Simulation summary

formula	space group	case	method	result
ScAu	Pm-3m	(110) surface, 19.0 Å film	r2SCAN meta-GGA	electronic density of states near the Fermi level (within about 0.2 eV) 0.730 states/eV per atom
(11-20)-oriented GaAlNP surface	P3m1, no. 156	7.0 Å thick film	PBEsol+D3(BJ)	IP 5.36 eV